DFT results

Crystal  System  Theory  Remark  Minimum F-Y distance between adsorbate F and surface Y [Å]  Shortest H-bond length, F-H···F, measured from the adsorbate's H to the acceptor F [Å]  Largest change in F-H bond length on adsorption [Å]
HF adsorbed on fluorinated bixbyite Y2O3(111), with 3.1 bridging F per nm²  coverage 0.52 per nm², intact  r²SCAN+rVV10  at best metastable, as a reacted form is lower in r2SCAN+rVV10  2.35  1.29  0.105